DFT results

Crystal  Symmetry  Method  Result
ZrIrBi  F-43m, cubic  the RPA on a second structure type (on r2SCAN's orbitals)  relative energy of the ZrBeSi-type form by the RPA 415 meV per atom
NiPt5Sb  P4/mmm, tetragonal  r2SCAN  net magnetic moment 0.00 μB per atom